DFT results

RbKSrCr2O8 (space group R3m, No. 160) by LDA+U -> calculated band gap 3.09 eV
HfIrCuAl (space group F-43m, No. 216) by DFT (r2SCAN) -> calculated band gap 0.00 eV
LaCrCl3F3 (space group Fmm2, No. 42) by RS-DDH -> calculated band gap 5.01 eV
Sr4Te3 (space group R-3m), (11-20) surface, 11.5 Å film by mBEEF -> calculated band gap 0.00 eV
CaZn2Al2, film, in (100) orientation,, around 8 Å in thickness by hybrid DFT (HSE06) -> calculated band gap 0.00 eV
La2RhSe (space group R-3m, No. 166) by HSEsol+SOC -> calculated band gap 0.00 eV
HfTiV2O8 (space group Cmmm, No. 65) by PBEsol+DMFT -> calculated band gap 0.38 eV
Nb6BiSb (space group Pm-3, No. 200) by DFT (PBEsol) -> calculated band gap 0.00 eV